Calculations on a free-standing ZrO2 slab (parent phase: tetragonal P42/nmc, orientation: (110), cation layers: 6) (indexed on a 3.6 × 3.6 × 5.2 Å cell, with 1 × (3 O replaced by 2 N) on each face per 26 Å² cell) with HSE06 on r2SCAN+rVV10 geometries (remark: not checked against measurements; it may have no barrier to the lower form; only metastable; the k-mesh can miss a band edge) yield an electron affinity (from the bulk band edge, face with the higher vacuum level) of 3.32 eV and an electron affinity (from the bulk band edge, face with the lower vacuum level) of 1.48 eV.
Calculations on a free-standing HfO2 slab (parent phase: polar orthorhombic Pca21, orientation: (101), cation layers: 4) (polar axis c, with 3 H2O taken up on each face and 1 × (H⁺ taken off on the positive face and H⁺ added on the negative face) per 36 Å² cell) with HSE06 on r2SCAN+rVV10 geometries (remark: not checked against measurements; sensitive to the arrangement of H; the k-mesh can miss a band edge) yield an electron affinity (from the bulk band edge, polarization's positive face) of 1.53 eV and an electron affinity (from the bulk band edge, polarization's negative face) of 0.28 eV.
Calculations on a free-standing (100) film of 10 cation layers cut from rutile (P42/mnm) TiO2 (bare) with r2SCAN+rVV10 (remark: not checked against measurements; the k-mesh can miss a band edge) yield an electron affinity (from the bulk band edge, face with the higher vacuum level) of 5.54 eV and an electron affinity (from the bulk band edge, face with the lower vacuum level) of 5.52 eV.
Calculations on a free-standing (100) slab of monoclinic (P21/c) Hf0.5Zr0.5O2 with 6 cation layers (Hf and Zr in alternate planes, with 4 H2O taken up on each face per 27 Å² cell) with r2SCAN+rVV10 (remark: not checked against measurements; some molecules are loosely bound and turn easily; sensitive to the arrangement of H; the k-mesh can miss a band edge) yield an electron affinity (from the bulk band edge, face with the higher vacuum level) of 3.50 eV and an electron affinity (from the bulk band edge, face with the lower vacuum level) of 3.41 eV.
Calculations on a (0001) slab in vacuum with 6 cation layers cleaved from bulk wurtzite AlN (space group P6_3mc) (2×2 cell, with 3 × (NH2⁻ added on the positive face and H⁺ added on the negative face) per 33 Å² cell) with r2SCAN+rVV10 (remark: not checked against measurements; sensitive to the arrangement of H; the k-mesh can miss a band edge) yield an electron affinity (from the bulk band edge, polarization's positive face) of 0.90 eV and an electron affinity (from the bulk band edge, polarization's negative face) of -0.65 eV.
With one-shot HSE06 on r2SCAN+rVV10 orbitals and geometries, we obtain for a free-standing (111)-cut slab of CaF₂-type CeO2 (Fm-3m) containing 8 cation planes (bare) (remark: not checked against measurements; one-shot gaps come out too wide in this compound; the k-mesh can miss a band edge) an electron affinity (mean of both faces) of 2.78 eV and a calculated band gap (counting any surface states) of 4.40 eV.
Calculations on the 6-cation-layer rutile (P42/mnm) SnO2(101) slab in vacuum (with 1 × (O replaced by 2 F) on each face per 27 Å² cell) with one-shot HSE06 on r2SCAN+rVV10 orbitals and geometries (remark: not checked against measurements; a one-shot gap may be too wide; the k-mesh can miss a band edge) yield an electron affinity (from the bulk band edge, mean of both faces) of 7.12 eV.
Calculations on a substrate-free (-201) film of beta-Ga2O3 (C2/m) made up of 6 cationic layers (indexed on a 12.2 × 3.0 × 5.8 Å cell, 2×1 cell, with 1 H2O taken up on each face per 45 Å² cell) with one-shot HSE06 on r2SCAN+rVV10 orbitals and geometries (remark: not checked against measurements; sensitive to the arrangement of H; the k-mesh can miss a band edge) yield an electron affinity (from the bulk band edge, mean of both faces) of 4.51 eV.